Computed values

- gas-phase reaction CHI3 → CHI2 + I: PBE0-D3(BJ) reactant C-I distance to the leaving group 2.129 Å, overall Wiberg-Mayer bond order between the leaving ligand and the rest of the complex 0.99, k_rel (relaxed force constant) of the bond undergoing dissociation 197 N/m, q_Bader(leaving ligand) in the reactant 0.13 e, bond snapping energy (electronic, unrelaxed fragments) 241 kJ/mol